Relaxed structures from a DFT study of O on As's site at the Al core of the 30° Shockley partial in AlAs (F-43m)

They can include metastable forms and reference structures, such as a clean host or a free molecule. Learned potentials proposed many of the starting structures, and made any amorphous part.

The defect in the dipole's cell (Al288As287O, net moment 1 μB), relaxed in r2SCAN:
576
Lattice="21.4726 -19.6914 0.9582 20.3661 19.6914 -0.876 0 0 16.0645" pbc="T T T"
As 12.513 9.41 -0.377
Al 14.852 10.217 -0.253
Al 28.773 10.257 -0.307
As 17.223 6.139 -0.206
As 24.198 6.135 -0.177
Al 19.547 6.951 -0.173
Al 26.506 6.958 -0.237
As 19.52 9.41 -0.186
As 26.472 9.411 -0.233
Al 21.84 10.227 -0.18
As 14.879 12.682 -0.224
Al 17.211 13.504 -0.152
Al 24.159 13.511 -0.171
Al 24.274 3.68 -0.117
As 21.842 12.687 -0.143
As 17.27 15.967 -0.061
As 24.188 15.969 -0.093
Al 15.193 0.406 0.035
Al 22.078 0.403 0.026
Al 19.604 16.805 -0.036
As 12.932 -0.434 0.093
Al 26.919 -2.859 0.226
Al 12.981 -2.89 0.271
As 29.339 -6.963 0.383
As 31.697 -3.62 0.383
Al 10.74 -6.246 0.472
Al 31.669 -6.108 0.478
As 10.738 -3.837 0.479
As 8.407 -6.997 0.602
Al 6.13 -2.874 0.727
Al 34.048 -2.847 0.838
As 6.202 -0.408 0.885
Al 3.945 0.427 0.961
As 41.248 -0.42 1.07
Al 38.95 0.411 1.132
As 34.202 -0.405 1.246
As 4.22 2.881 1.21
Al 6.589 3.67 1.28
As 32.225 3.015 1.449
As 6.646 6.138 1.375
Al 34.525 3.751 1.484
As 34.579 6.202 1.506
Al 8.996 6.921 1.549
Al 29.975 6.982 1.636
Al 11.344 10.251 1.609
As 11.429 2.81 1.664
As 13.706 6.13 1.707
As 29.954 9.432 1.662
Al 13.752 3.666 1.781
Al 27.813 3.687 1.77
As 20.717 6.132 1.842
As 27.682 6.14 1.754
Al 16.039 6.945 1.79
Al 23.033 6.949 1.832
As 16.025 9.407 1.768
As 22.999 9.405 1.824
Al 18.353 10.224 1.821
Al 25.312 10.222 1.786
As 25.302 12.675 1.821
As 30.1 -0.439 1.923
As 18.471 2.862 1.889
As 25.491 2.865 1.866
Al 20.79 3.676 1.903
As 18.366 12.687 1.859
Al 20.691 13.509 1.876
Al 23.062 16.807 1.94
As 9.532 -0.595 2.021
As 23.275 -0.417 2.033
Al 18.61 0.408 2.045
Al 25.578 0.408 2
As 20.738 15.97 1.963
As 16.308 -0.412 2.086
Al 11.712 0.379 2.06
As 18.67 -16.811 2.17
Al 21.014 -15.991 2.154
As 21.121 -13.531 2.244
Al 21.142 -6.146 2.248
As 21.089 -3.688 2.175
Al 16.431 -2.867 2.202
Al 23.405 -2.873 2.18
Al 16.517 -12.681 2.311
Al 23.451 -12.714 2.254
As 23.482 -10.252 2.281
As 16.531 -10.228 2.331
Al 18.845 -9.417 2.285
Al 25.813 -9.44 2.324
As 18.826 -6.96 2.264
As 25.81 -6.976 2.295
Al 14.179 -6.148 2.345
As 14.132 -3.693 2.291
As 28.101 -3.696 2.272
Al 30.422 -2.846 2.311
Al 32.219 0.702 2.268
Al 28.138 -6.158 2.366
As 30.492 -10.287 2.466
Al 11.896 -9.431 2.466
As 11.88 -6.989 2.491
As 32.84 -6.959 2.516
Al 9.554 -2.96 2.458
Al 7.244 -6.195 2.625
Al 35.184 -6.175 2.732
As 7.251 -3.754 2.694
As 35.241 -3.712 2.825
Al 37.593 -2.894 2.916
Al 7.505 0.399 2.866
As 2.829 -0.418 2.974
Al 0.537 0.417 3.032
As 37.805 -0.437 3.122
Al 35.51 0.366 3.227
As 7.787 2.835 3.293
As 35.639 2.851 3.448
Al 33.439 7.006 3.535
Al 10.167 3.579 3.6
Al 31.158 3.8 3.59
As 10.174 6.07 3.59
As 31.12 6.234 3.641
As 12.511 9.408 3.641
Al 12.505 6.928 3.691
Al 28.793 10.233 3.692
As 28.909 2.85 3.801
As 14.954 2.852 3.828
As 17.22 6.129 3.812
As 24.211 6.131 3.833
Al 19.546 6.945 3.846
Al 26.52 6.952 3.775
As 19.52 9.405 3.832
As 26.484 9.406 3.777
Al 14.846 10.223 3.764
Al 21.842 10.224 3.838
As 14.868 12.691 3.794
Al 24.165 13.508 3.846
As 21.988 2.86 3.911
Al 17.286 3.67 3.882
Al 24.303 3.676 3.877
As 21.847 12.685 3.875
Al 17.203 13.504 3.869
As 24.206 15.971 3.926
As 19.809 -0.415 4.046
As 26.699 -0.427 4.041
Al 22.108 0.404 4.03
Al 28.997 0.375 3.959
As 17.255 15.966 3.967
Al 19.587 16.801 3.984
Al 15.1 0.401 4.074
As 22.176 -16.81 4.159
Al 17.575 -15.993 4.23
Al 24.523 -15.989 4.175
As 17.613 -3.691 4.204
As 24.58 -3.7 4.21
Al 19.919 -2.871 4.174
Al 26.899 -2.875 4.245
As 12.78 -0.427 4.171
As 17.658 -13.529 4.299
As 24.611 -13.527 4.265
Al 19.975 -12.706 4.263
Al 26.951 -12.718 4.329
As 19.999 -10.244 4.29
As 26.989 -10.249 4.346
Al 15.377 -9.417 4.35
Al 22.32 -9.429 4.286
As 15.357 -6.967 4.335
As 22.308 -6.969 4.264
Al 24.632 -6.159 4.289
Al 17.665 -6.146 4.274
Al 12.958 -2.879 4.297
As 13.073 -10.247 4.437
Al 29.326 -9.436 4.449
As 29.342 -6.956 4.397
As 31.705 -3.6 4.381
Al 10.703 -6.157 4.499
Al 31.672 -6.092 4.487
As 10.66 -3.691 4.519
As 8.406 -7.008 4.61
Al 6.163 -2.899 4.74
Al 34.078 -2.858 4.83
As 6.35 -0.431 4.884
Al 32.281 0.709 4.872
Al 4.04 0.415 4.973
As 41.2 -0.424 5.1
Al 38.908 0.411 5.169
As 4.224 2.876 5.223
As 34.393 -0.444 5.258
Al 6.586 3.678 5.285
As 6.646 6.143 5.386
Al 34.557 3.766 5.482
As 34.596 6.21 5.528
As 32.266 3.03 5.646
Al 8.995 6.926 5.56
Al 11.342 10.257 5.623
As 11.39 2.783 5.695
As 13.694 6.112 5.725
Al 29.965 7.004 5.673
As 29.95 9.445 5.692
Al 13.737 3.643 5.801
Al 27.745 3.686 5.809
As 27.677 6.141 5.779
Al 16.031 6.935 5.803
Al 23.045 6.94 5.847
As 16.02 9.399 5.78
As 23.004 9.397 5.84
Al 18.35 10.219 5.836
Al 25.32 10.208 5.8
As 25.301 12.662 5.84
As 18.495 2.863 5.903
As 25.446 2.856 5.904
Al 20.817 3.674 5.918
As 20.727 6.13 5.857
As 18.365 12.681 5.872
Al 20.689 13.506 5.889
Al 23.055 16.808 5.948
As 30.293 -0.359 5.954
Al 18.643 0.409 6.036
Al 25.547 0.4 6.032
As 20.735 15.968 5.974
As 16.351 -0.42 6.051
As 23.251 -0.424 6.063
As 18.718 -16.816 6.228
Al 21.041 -15.987 6.19
As 21.085 -3.691 6.197
Al 16.448 -2.875 6.205
Al 23.399 -2.878 6.199
Al 11.65 0.374 6.233
As 21.127 -13.525 6.265
Al 16.534 -12.678 6.323
Al 23.453 -12.703 6.273
As 23.487 -10.242 6.298
Al 18.848 -9.415 6.303
Al 25.818 -9.429 6.344
As 18.826 -6.96 6.285
As 25.82 -6.964 6.312
Al 14.193 -6.166 6.347
Al 21.142 -6.148 6.267
As 14.153 -3.713 6.279
As 28.127 -3.671 6.281
Al 30.451 -2.795 6.311
As 16.536 -10.226 6.35
As 11.896 -7.02 6.45
Al 28.15 -6.139 6.379
As 30.491 -10.284 6.481
Al 11.905 -9.458 6.451
As 32.834 -6.952 6.53
Al 7.247 -6.228 6.645
Al 9.542 -3.016 6.627
As 7.234 -3.781 6.732
Al 35.176 -6.164 6.755
As 35.219 -3.698 6.86
Al 37.572 -2.883 6.94
As 2.828 -0.416 6.948
Al 0.539 0.421 7.02
Al 7.346 0.43 6.985
As 9.531 -0.608 7.244
As 37.746 -0.421 7.174
Al 35.454 0.44 7.292
As 7.763 2.855 7.312
As 35.64 2.896 7.484
Al 10.159 3.597 7.63
As 10.167 6.081 7.606
Al 33.441 7.011 7.556
Al 31.134 3.787 7.707
As 31.125 6.224 7.672
Al 12.504 6.932 7.706
As 12.51 9.411 7.653
Al 28.788 10.218 7.726
As 14.976 2.856 7.836
As 28.884 2.884 7.839
As 17.226 6.137 7.824
Al 26.52 6.94 7.804
As 19.52 9.407 7.846
As 26.481 9.394 7.802
Al 14.849 10.219 7.777
As 14.875 12.686 7.802
Al 29.042 0.436 7.909
As 21.994 2.859 7.946
Al 17.299 3.681 7.887
Al 24.313 3.673 7.929
As 24.21 6.127 7.86
Al 19.551 6.948 7.857
Al 21.841 10.222 7.85
As 21.838 12.68 7.889
Al 17.207 13.506 7.882
Al 24.155 13.498 7.859
As 24.17 15.957 7.939
As 26.746 -0.415 8.034
As 17.262 15.968 7.974
Al 19.595 16.806 7.998
As 12.992 -0.462 8.128
As 19.789 -0.413 8.073
Al 15.241 0.412 8.057
Al 22.094 0.402 8.06
As 22.183 -16.809 8.197
Al 24.528 -15.987 8.198
As 17.606 -3.688 8.226
As 24.59 -3.692 8.225
Al 19.914 -2.869 8.194
Al 17.587 -15.982 8.261
As 17.662 -13.521 8.321
As 24.612 -13.526 8.28
Al 19.978 -12.701 8.282
Al 26.953 -12.722 8.348
As 20.003 -10.241 8.307
Al 22.323 -9.425 8.305
As 22.314 -6.965 8.281
Al 24.637 -6.152 8.305
Al 17.661 -6.144 8.293
Al 13.02 -2.924 8.302
Al 26.911 -2.867 8.251
As 26.988 -10.253 8.364
Al 15.373 -9.417 8.367
As 15.351 -6.964 8.357
As 29.338 -6.957 8.414
As 31.684 -3.603 8.399
As 13.062 -10.234 8.458
Al 29.324 -9.437 8.466
Al 10.751 -6.305 8.495
Al 31.666 -6.094 8.504
As 10.781 -3.895 8.501
As 8.413 -7.03 8.632
Al 6.107 -2.904 8.753
Al 34.031 -2.829 8.857
As 6.141 -0.432 8.916
Al 3.899 0.439 9.006
As 41.235 -0.419 9.108
Al 38.943 0.419 9.167
As 4.216 2.885 9.247
As 34.199 -0.372 9.258
Al 6.588 3.676 9.319
As 6.644 6.141 9.41
Al 34.547 3.76 9.527
As 34.583 6.208 9.555
Al 8.994 6.927 9.583
Al 11.343 10.254 9.639
As 11.44 2.817 9.688
As 13.709 6.134 9.736
Al 29.978 6.98 9.712
As 29.956 9.43 9.725
As 9.594 -0.615 9.797
As 32.225 3.114 9.798
Al 13.767 3.672 9.809
As 27.685 6.139 9.816
Al 16.042 6.948 9.818
As 16.025 9.41 9.796
Al 25.316 10.221 9.814
As 25.306 12.675 9.849
As 18.479 2.863 9.919
Al 20.797 3.677 9.932
Al 27.825 3.689 9.904
As 20.721 6.133 9.873
Al 23.038 6.949 9.863
As 23.002 9.405 9.855
Al 18.353 10.225 9.852
As 18.365 12.688 9.89
Al 20.689 13.508 9.908
As 30.09 -0.42 9.973
Al 25.585 0.406 10.04
As 25.505 2.864 9.955
As 20.731 15.969 9.995
Al 23.053 16.803 9.974
As 16.333 -0.414 10.111
As 23.28 -0.416 10.074
Al 11.793 0.397 10.061
Al 18.63 0.41 10.075
Al 21.02 -15.987 10.224
As 21.092 -3.687 10.212
Al 16.449 -2.871 10.233
Al 23.408 -2.873 10.215
Al 32.209 0.737 10.228
As 18.682 -16.81 10.28
As 21.122 -13.527 10.285
Al 16.523 -12.678 10.34
Al 23.451 -12.71 10.293
As 23.483 -10.248 10.317
Al 18.847 -9.415 10.318
As 18.829 -6.959 10.3
As 25.812 -6.971 10.33
Al 21.145 -6.145 10.282
As 14.154 -3.709 10.325
As 28.102 -3.689 10.303
Al 30.423 -2.84 10.337
As 16.533 -10.226 10.366
Al 25.813 -9.435 10.361
Al 14.19 -6.164 10.375
Al 28.14 -6.154 10.398
Al 9.574 -3.017 10.433
As 30.491 -10.283 10.498
Al 11.902 -9.449 10.49
As 11.893 -7.011 10.519
As 32.838 -6.954 10.542
Al 7.25 -6.2 10.648
As 7.258 -3.752 10.712
Al 35.182 -6.173 10.757
As 35.234 -3.706 10.84
Al 7.497 0.399 10.809
Al 37.584 -2.884 10.947
As 2.803 -0.423 11.011
Al 0.518 0.419 11.07
As 37.783 -0.421 11.153
Al 35.491 0.393 11.251
As 7.815 2.819 11.309
As 35.5 2.869 11.584
Al 10.192 3.588 11.638
As 10.178 6.075 11.617
Al 33.429 7.037 11.576
As 31.128 6.228 11.739
Al 12.511 6.932 11.723
As 12.513 9.411 11.67
Al 28.782 10.261 11.729
As 17.222 6.134 11.841
Al 26.511 6.966 11.819
As 26.479 9.419 11.814
Al 14.849 10.225 11.793
As 14.869 12.694 11.821
As 14.96 2.86 11.856
As 29.027 2.872 11.949
Al 17.288 3.676 11.908
Al 24.281 3.682 11.926
As 24.204 6.138 11.871
Al 19.547 6.949 11.874
As 19.522 9.409 11.861
Al 21.843 10.228 11.867
As 21.85 12.689 11.904
Al 17.202 13.51 11.9
Al 24.169 13.513 11.875
As 24.214 15.974 11.95
Al 28.999 0.395 12.022
As 21.973 2.86 11.951
Al 31.317 3.809 12.028
As 17.249 15.975 11.997
Al 19.585 16.803 12.017
As 19.806 -0.415 12.086
As 26.708 -0.419 12.087
Al 15.118 0.409 12.084
Al 22.105 0.405 12.067
As 22.19 -16.811 12.211
Al 24.532 -15.987 12.221
As 17.614 -3.69 12.244
As 24.585 -3.695 12.247
Al 19.919 -2.87 12.21
As 12.807 -0.428 12.16
Al 17.494 -15.994 12.315
As 17.64 -13.534 12.338
As 24.613 -13.525 12.301
Al 19.964 -12.711 12.301
As 19.992 -10.249 12.325
Al 22.315 -9.43 12.322
As 22.308 -6.969 12.299
Al 24.633 -6.156 12.324
Al 17.666 -6.145 12.309
Al 12.966 -2.883 12.315
Al 26.907 -2.871 12.281
Al 26.953 -12.718 12.368
As 26.989 -10.249 12.381
Al 15.379 -9.414 12.384
As 15.358 -6.964 12.376
As 29.342 -6.955 12.43
As 31.702 -3.604 12.418
As 13.07 -10.225 12.478
Al 29.327 -9.437 12.484
Al 10.707 -6.154 12.509
Al 31.673 -6.104 12.52
As 10.668 -3.69 12.511
As 8.403 -6.985 12.643
Al 6.171 -2.888 12.767
Al 32.272 0.336 12.778
Al 34.086 -2.913 12.868
As 6.375 -0.424 12.865
Al 4.057 0.411 12.978
As 41.186 -0.422 13.138
Al 38.892 0.413 13.204
As 34.452 -0.492 13.307
As 4.245 2.87 13.252
Al 6.609 3.659 13.32
As 6.655 6.13 13.413
Al 34.155 3.769 13.55
As 34.537 6.188 13.567
Al 9.001 6.921 13.596
As 11.414 2.807 13.718
O 32.268 3.515 13.655
Al 29.952 7.064 13.715
As 29.938 9.493 13.731
Al 11.344 10.25 13.655
Al 13.747 3.658 13.835
As 13.703 6.125 13.757
As 27.674 6.155 13.816
Al 16.036 6.944 13.835
As 16.024 9.407 13.811
Al 25.313 10.225 13.833
As 18.477 2.864 13.935
As 25.433 2.862 13.942
Al 20.794 3.678 13.949
Al 27.726 3.694 13.865
As 20.719 6.134 13.889
Al 23.034 6.951 13.879
As 23 9.407 13.872
Al 18.353 10.224 13.866
As 18.369 12.686 13.901
As 25.303 12.677 13.871
Al 20.694 13.51 13.92
As 30.293 -0.366 14.023
As 20.745 15.971 14.002
Al 23.069 16.81 13.978
As 16.326 -0.413 14.088
As 23.246 -0.424 14.098
Al 18.624 0.41 14.07
Al 25.538 0.407 14.071
Al 21.031 -15.985 14.225
As 21.082 -3.695 14.233
Al 16.435 -2.867 14.238
Al 23.397 -2.878 14.235
Al 11.642 0.383 14.18
As 18.698 -16.818 14.264
As 21.121 -13.526 14.298
Al 23.451 -12.704 14.308
As 23.486 -10.242 14.332
Al 18.831 -9.43 14.337
As 18.818 -6.97 14.321
As 25.822 -6.962 14.345
Al 21.135 -6.153 14.301
As 14.137 -3.696 14.318
As 28.133 -3.666 14.318
Al 16.5 -12.71 14.357
As 16.513 -10.25 14.386
Al 25.818 -9.429 14.378
Al 14.185 -6.148 14.381
Al 28.154 -6.14 14.416
Al 30.469 -2.828 14.375
As 30.493 -10.288 14.513
Al 11.896 -9.422 14.487
As 11.883 -6.983 14.487
As 32.836 -6.959 14.563
Al 9.552 -2.959 14.611
Al 7.245 -6.194 14.679
Al 35.181 -6.183 14.79
As 7.247 -3.754 14.76
As 35.225 -3.721 14.902
Al 37.571 -2.882 14.976
As 9.589 -0.582 14.992
As 2.853 -0.415 14.967
Al 0.557 0.416 15.045
Al 7.422 0.412 14.981
As 37.728 -0.414 15.211
As 7.779 2.846 15.345
Al 31.331 3.783 15.339
Al 35.433 0.434 15.376
As 35.483 2.903 15.433
As 10.172 6.075 15.638
Al 33.429 7.053 15.589
Al 10.168 3.586 15.661
As 31.141 6.204 15.651
Al 12.505 6.931 15.74
As 29.021 2.913 15.779
As 14.968 2.858 15.873
Al 17.288 3.681 15.924
Al 29.045 0.465 15.979
As 21.965 2.858 15.971
As 19.772 -0.413 16.106
As 26.754 -0.401 16.061
As 22.197 -16.813 16.213
Al 17.491 -15.985 16.242
Al 24.541 -15.992 16.223
Al 19.904 -2.869 16.226
As 17.639 -13.53 16.35
As 24.617 -13.53 16.308
Al 19.964 -12.71 16.312
As 19.994 -10.248 16.338
Al 22.318 -9.428 16.336
As 22.313 -6.967 16.313
Al 24.637 -6.15 16.338
Al 17.654 -6.14 16.325
As 17.594 -3.684 16.258
As 24.596 -3.687 16.257
Al 26.959 -12.73 16.375
As 26.99 -10.259 16.393
Al 15.37 -9.406 16.401
As 15.342 -6.954 16.39
As 13.054 -10.2 16.494
Al 29.326 -9.443 16.498
